Formula, Symmetry, Theory, Density of states at the Fermi level [per eV per atom]
orthorhombic Sc2AuAl, "Amm2, orthorhombic", r2SCAN meta-GGA, 0.60